Formula  Space group  System  Method  Remark  Result
non-crystalline In–Ga–Zn oxide with [In]:[Ga]:[Zn] = 1:4:1  -  Ga atom (bonded to 4 O; 3.45 Å from the defect) at an O vacancy holding one H (charge -1; as H on metal; the missing O was bonded to 3 Ga; nearest metals Ga at 1.6 Å, Ga at 1.7 Å, Ga at 2.1 Å, Ga at 3.4 Å and Ga at 3.5 Å)  r²SCAN  not checked against measurements; a learned potential made the glass; metals trap two of the electrons, and in HSE06 such forms are almost never as stable as charge +1; without the cell's charged background, about 0.2 eV higher per unit of positive charge; with the core hole its sign may differ  initial-state Ga 1s core-level binding energy shift relative to the Ga average in the defect-free film -0.14 eV; defect-induced initial-state shift in the Ga 1s binding energy of the same atom 0.01 eV
monoclinic ZrO2  P21/c  Ge on Zr's site next to a vacancy of O, charge +1, spin 1/2, on the O site with 3 Zr at a mean 2.09 Å, about C1 symmetry, nucleus: Zr with 7 O at 2.06 to 2.28 Å, 3.72 Å from the atom with the most spin  PBEsol on HSE06 geometries  this charge is never the stable one; the isotropic part is numerically unsure by about 3 MHz; the isotropic part lacks core polarization  a$_{iso}$(⁹¹Zr) -5.01 MHz
pristine cobalt (0001) substrate  -  I atom (bonded to Hf, and to 3 Co of the surface) of intact adsorbed HfI4, coverage 1.19 per nm²  r²SCAN on r²SCAN+rVV10 geometries  -  atoms-in-molecules (AIM) charge on I in the ground state -0.43 e; Bader charge on core-ionised I, counting the hole's positive charge -0.03 e; increase in the adsorbate's Bader electron population with the core hole (an overestimate of the charge transfer) 0.75
amorphous oxide of Ga and Zn in the atomic ratio 1:5  -  Zn atom (bonded to 5 O; to 4 O without the defect; 2.31 Å from the defect) at interstitial H (charge -1; as a hydroxyl; nearest metals Zn at 2.3 Å, Zn at 2.3 Å, Ga at 2.4 Å, Zn at 2.4 Å and Zn at 2.6 Å)  HSE06 on r²SCAN geometries  such values missed their lab check; a learned potential made the glass; it may ionize in a larger cell; metals trap two of the electrons, and in HSE06 such forms are almost never as stable as charge +1  ⁶⁷Zn C_Q -20.8 MHz
gaseous Sc(OH)(OEt)2  -  name: diethoxo(hydroxo)scandium  binary-encounter-Bethe (BEB) theory on Hartree-Fock orbitals with an ωB97M-V threshold  not checked against measurements  k$_{iz}$ (Maxwellian, T$_e$ = 2 eV) 2.9e-16 m³/s; k$_{iz}$ (Maxwellian, T$_e$ = 3 eV) 2.7e-15 m³/s; k$_{iz}$ (Maxwellian, T$_e$ = 5 eV) 2e-14 m³/s; k$_{iz}$ (Maxwellian, T$_e$ = 10 eV) 1.1e-13 m³/s
bare Ag(100) following fluorine adsorption, 6.0 × 10¹⁴ cm⁻² F added  -  reaction F(g) → F(surface), 1.33 nm² cell  r²SCAN+rVV10  this method missed its lab check  average reaction energy from zero to this coverage -3.85 eV
SiO$_2$(101) (α-cristobalite, 4.9 single silanols/nm²)  -  band of the rock of CH3 bonded to Si (the lower in wavenumber of 2 such; 3 modes per cell) at the reacting site after the step O-H* + SiMe3(NC4H8) → O-SiMe2(NC4H8)* + CH4, 1.6 nm² cell  r²SCAN+rVV10  not checked against measurements; the product may have lower forms; less sure, as it couples to atoms that were held  infrared intensity I$_⊥$ (per cell, field perpendicular to the surface plane) 9.6 km/mol
non-crystalline In–Ga–Zn oxide with [In]:[Ga]:[Zn] = 2:3:1  -  O atom (bonded to 3 Ga and 1 Zn at 1.87 to 2.29 Å), defect-free, quenched sample 7  HSE06 on r²SCAN geometries  such values missed their lab check; a learned potential made the glass  ¹⁷O quadrupolar coupling constant C_Q 2.51 MHz
m-hafnium dioxide  -  Y atom occupying a Hf lattice site neighboring a C atom occupying an O lattice site, charge 0, spin 1/2, on the O site with 3 Hf at a mean 2.08 Å, about C1 symmetry, nucleus: Hf with 6 O at 2.07 to 2.27 Å and 1 C at 2.23 Å, 2.23 Å from the atom with the most spin  PBEsol on HSE06 geometries  -  net unpaired spin inside the atomic Voronoi polyhedron 0.019 electrons
Si(100)-(2×1):H with one H bonded to each Si of every dimer  -  band of the C-C stretch of CH bonded to two C (mixed with the bend of CH bonded to two C; the highest in wavenumber of 4 such; 2 modes per cell) at the reacting site after the step Si-H* + SiPh(OMe)3 → Si-SiPh(OMe)2* + MeOH, 1.2 nm² cell  r²SCAN+rVV10  the product may have lower forms  minimum harmonic wavenumber among the band's modes 1603 cm^-1; harmonic wave number of the uppermost mode in the band 1624 cm^-1
gaseous As(OH)3  -  name: trihydroxyarsine  G0W0@ωB97X-D3(BJ)//ωB97X-D3(BJ)  -  binding energy of the occupied level numbered 7 from the HOMO, degenerate sets counted once 15.0 eV; binding energy of the occupied level numbered 8 from the HOMO, degenerate sets counted once 17.5 eV; binding energy of the occupied level numbered 9 from the HOMO, degenerate sets counted once 18.0 eV
Ru(acac)3 adsorbed on Ru(0001) precovered with 15.7 Zn per nm²  -  1.59 nm² cell, acac: acetylacetonate  rev-vdW-DF2  this method missed its lab check on clean surfaces; it binds differently on the clean surface  adsorption energy penalty vs. the clean surface (positive = weaker binding) 2.59 eV
Si-C bond cleavage of the SiF$_3$-CH$_2$NH$_2$ cluster by the OH⁻ anion in aqueous solution (pristine or plasma-exposed low-k film model)  -  3 further explicit waters, etchant at 1 mol/L, associative path  r²SCAN-D4/SMD//B3LYP-D4  this method missed its lab check  ΔG of the product complex vs. separated reactants (25 °C) -176.9 kJ/mol
ordered In$_{0.75}$Al$_{0.25}$As  P$\bar{4}$3m  Pd atom occupying an Al lattice site, an ordered alloy  G0W0@r²SCAN + r²SCAN+rVV10 relaxation energies  spin-orbit coupling matters here, and is left out; less sure for a partly filled d or f shell; not converged with the cell's size; not checked against measurements  E(+1/0) - E$_{VBM}$ 0.33 eV
tetragonal stannous oxide  -  N atom occupying an O lattice site neighboring an In atom occupying a Sn lattice site, charge -1, Cs symmetry, local vibrational mode: the highest of 2  r²SCAN  -  mode kinetic energy fraction on the defect N 0.77; angle between the c axis and the displacement of the defect N atom 89 degrees
amorphous oxide of In and Ga in the atomic ratio 1:2  -  O atom (bonded to 1 In and 2 Ga; 2.93 Å from the defect) at an O vacancy with one H 3.4 Å away (charge +1; as H on metal; the missing O was bonded to 1 In and 3 Ga; the metals nearest to the vacant site are Ga at 1.8 Å, Ga at 2.0 Å, Ga at 2.2 Å, In at 2.7 Å and Ga at 3.3 Å)  r²SCAN  not checked against measurements; a learned potential made the glass; without the cell's charged background, about 0.2 eV higher per unit of positive charge; with the core hole its sign may differ  initial-state O 1s core-level binding energy shift relative to the O average in the defect-free film -0.97 eV; defect-induced initial-state shift in the O 1s binding energy of the same atom -0.33 eV
non-crystalline In–Ga–Zn oxide with [In]:[Ga]:[Zn] = 1:2:1  -  O atom (bonded to 1 In, 2 Ga and 1 Zn; 3.84 Å from the defect) at an O vacancy (charge +2; the missing O was bonded to 1 In and 2 Zn; nearest metals Zn at 2.0 Å, In at 2.0 Å, Zn at 2.1 Å, Ga at 3.5 Å and In at 3.7 Å)  r²SCAN  such values missed their lab check; a learned potential made the glass; includes a lasting rearrangement of the glass  ¹⁷O quadrupolar coupling constant C_Q -2.71 MHz; quadrupolar asymmetry parameter η$_Q$ 0.43
H–I bond cleavage (HI* → H* + I*) on the Cl-covered (4.8 atoms/nm²) Si termination of tetragonal WSi$_2$(112)  -  1.24 nm² cell  RPBE//rev-vdW-DF2  any barrier to entering the layer is left out  transition-state energy relative to the gas-phase reactant 1.01 eV
Al$_3$Os$_2$  I4/mmm  suspended (001)-oriented film, 2.12 nm in thickness,, 15 atomic layers, both faces Al-terminated and cut 1.26 Å above the next Os layer  r²SCAN  this method missed its lab check on elements' work functions  electron work function 3.23 eV
aqueous conversion of [Co(C2H3O2)3(H2O)3]⁻ (octahedral, quartet, ligand bound by 3 carboxyl O) to [Co(C2H3O2)3(H2O)2]⁻ (octahedral, quartet, ligand bound by 4 carboxyl O)  -  balanced by liquid water; ligand, in any protonation state: acetate  LC-ωPBE-D3(BJ)/SMD//B3LYP-D4 with no outer waters  not checked against measurements  standard Gibbs energy change at 25 °C -4.4 kJ/mol
monolayer hexagonal BN (h-BN), freestanding  -  recoil ejection of N from the surface, kick 50° from the outward normal at a random open azimuth to the N atom, which has 3 N-B bonds to the surface and is outermost, 4.06 nm² cell at 0 K, one trajectory after a recoil of 21.58 eV  r²SCAN molecular dynamics  -  height of the N atom above its initial position at 49.57 fs 3.55 Å
4H-SiC  P63mc  C on Si's site next to O on C's site, 4H polytype, charge +1, spin 1/2, on the hexagonal site of C and the quasi-cubic site of Si, about Cs symmetry, nucleus: C with 1 C at 1.56 Å and 3 Si at 1.91 to 1.95 Å, 1.56 Å from the atom with the most spin, mean of 3 alike  r²SCAN on HSE06 geometries  -  net unpaired spin inside the atomic Voronoi polyhedron 0.013 electrons
beta-Ga2O3  C2/m  Pd on Ga's site, on the Ga site with 6 O neighbours at a mean 2.00 Å, net spin 1 μB at charge 0 and 2 μB at charge -1  HISS  the host also self-traps holes; from an extrapolated curve; such barriers missed their lab check, and real ones can be far lower  classical hole trapping barrier from configuration-coordinate potential energy curves, defect charge -1 before capture 0.93 eV
gaseous RhCl(PF3)2  -  10 Pa in 100 Pa of N2  unimolecular rate theory on PBE0-D3(BJ)  the same calculation in ωB97M-V missed its lab check on main-group rates; faster routes may be missing  log10 of the upper-bound overall first-order rate of one-step unimolecular decomposition in s⁻¹ at 100 °C -11.9; log10 of the upper-bound overall first-order rate of one-step unimolecular decomposition in s⁻¹ at 200 °C -5.1; log10 of the upper-bound overall first-order rate of one-step unimolecular decomposition in s⁻¹ at 300 °C -0.7; log10 of the upper-bound overall first-order rate of one-step unimolecular decomposition in s⁻¹ at 400 °C 2.4
diamond (carbon)  -  substitutional O neighboring substitutional O, charge +1, spin 1/2, about Cs symmetry, nucleus: C with 4 C at 1.53 to 1.55 Å, 2.34 Å from the atom with the most spin  HSE06  -  carbon-13 contact hyperfine coupling 30.9 MHz; ¹³C anisotropic hyperfine parameter b (A∥ = a + 2b) 3.29 MHz; net unpaired spin inside the atomic Voronoi polyhedron 0.028 electrons; net s-electron spin within the atom's projector augmented-wave sphere 0.004 electrons; p-orbital spin population in the atom's PAW sphere 0.015 electrons
cleavage by H$_3$PO$_4$ of the Si–N bond of Si(SiH$_3$)$_3$–NHSiH$_3$, a silicon-rich silicon nitride cluster, in aqueous medium  -  3 further explicit waters, etchant at 1 mol/L, direct path with no adduct  LC-ωPBE-D3(BJ)/SMD//B3LYP-D4  this method missed its lab check; the change with temperature is unreliable; rough, as its top isn't a saddle; ωB97M-V's Si-N barriers are far below those from measured etch rates  lg(k/s⁻¹) per bond from Eyring theory at 80 °C and c(etchant) = 1 mol/L 3.4; lg(k/s⁻¹) per bond from Eyring theory at 160 °C and c(etchant) = 1 mol/L 3.3
6-layer AbACaCAbABcBAbABcB MoS$_2$  -  sites lettered from the bottom, anions in capitals  LDA  not checked against measurements  lattice constant (fixed at the monolayer value) 3.120 Å; electrostatic potential offset between vacuum plateaus (top minus bottom) -83.0 mV; out-of-plane 2D polarization (positive upward) -0.735 pC/m
(100) face of Si$_{0.5}$Ge$_{0.5}$ with a dimer reconstruction of 2×1 periodicity and one chemisorbed chlorine per dimer atom  -  one impact of a neutral 5 eV H atom, incident along the normal, on a line that passes 0.53 Å from Cl 2.0 Å above the top and 1.22 Å from Ge at the top, slab at 0 K, depths below the host's highest atom, negative above it  r²SCAN molecular dynamics  one trajectory, not a mean  E$_{kin}$,slab(t = 68.5 fs) 0.06 eV
transition state for gas-phase oxidative addition of SiHCl3 to RhCl(PF3) to give RhH(SiCl3)Cl(PF3)  -  step 2 of the 2-step triplet mechanism  ωB97X-D3(BJ)  -  magnitude of the imaginary vibrational frequency 371 cm^-1; Hirshfeld group charge Q of the atoms originating from the first reactant 0.08 e; total spin population on the atoms of the first reactant 1.61
HF$_2$⁻/NH$_4$⁺ attack on the Si–O bond of Si(NH$_2$)$_3$–OSiH$_3$ (SiON cluster model) in water  -  3 further explicit waters, etchant at 1 mol/L, its parts already together, associative path  ωB97M-V/SMD//B3LYP-D4  this method missed its lab check  ΔG of the reactant complex vs. separated reactants (25 °C) 20.1 kJ/mol; Gibbs free energy of the first transition state (Si-F bond formation) relative to the separated reactants at 25 °C 22.2 kJ/mol; relative Gibbs energy of intermediate 1 (adduct, 25 °C, separated reactants = 0) -37.3 kJ/mol; Gibbs free energy of the second transition state (H transfer) relative to the separated reactants at 25 °C -21.0 kJ/mol; Gibbs free energy of the second intermediate (adduct) relative to the separated reactants at 25 °C -25.4 kJ/mol; Gibbs free energy change from the separate reactants to transition state 3 (forming the Si–O bond and transferring H) at 25 °C 8.1 kJ/mol
clean bixbyite In$_2$O$_3$(111) surface  -  C atom (in C5H7O2; bonded to 3 H and C; one of 2 alike) of reacted acetylacetone (enol) (split into C5H7O2 (on In) and H (on O)), coverage 0.56 per nm²  r²SCAN ΔSCF on r²SCAN+rVV10 geometries  not checked against measurements; other products may be lower  core-level C 1s binding-energy shift relative to C bonded to 3 H and C in gaseous Hacac, a mean over 2 such atoms -0.78 eV; initial-state part of the C 1s shift (relative to C bonded to 3 H and C in gaseous Hacac, a mean over 2 such atoms) 0.51 eV; final-state (screening) part of the C 1s shift (relative to C bonded to 3 H and C in gaseous Hacac, a mean over 2 such atoms) -1.29 eV
N_O substitutional defect near the Al$_2$O$_3$/GaN(0001) interface  -  4.6 Å into the amorphous Al2O3 from interface 2, the N face, (000-1), of GaN against Al2O3, at a site bonded to 3 Al  HSE06  one site in one model; this method missed its lab check  U_eff = E(q+1) + E(q−1) − 2E(q) at q = 0 0.75 eV